Within HSE06 on r2SCAN geometries, an O atom (bonded to 3 In and 1 Ga; 2.96 Å from the defect) at interstitial H (charge +1; as a hydroxyl; nearest metals Ga at 2.3 Å, Ga at 2.3 Å, Zn at 2.5 Å, In at 2.9 Å and In at 3.0 Å) in amorphous InGaZnO4 with a low mass density of 5.53 g cm⁻³ (remark: such values missed their lab check; a learned potential made the glass; includes a lasting rearrangement of the glass) is found to have a nuclear quadrupole coupling constant C_Q of ¹⁷O of -3.43 MHz.
The reaction O-Ru(EtCp)* + H2O + H2O → O-Ru(OH)* + EtCpH + H2O (co-reactant's ligand exchange; following O-H* + Ru(EtCp)(dmpd) → O-Ru(EtCp)* + Hdmpd; the grafted Ru is bonded to one O and one OH of the surface; dmpd = 2,4-dimethylpentadienyl) on α-cristobalite SiO2(101) with 4.9 single silanols per nm² (1.63 nm² cell) was studied in ωB97M-V//r2SCAN+rVV10 (remark: not checked against measurements), where its ΔE_coads, both molecules before reaction, negative means bound equals -1.54 eV.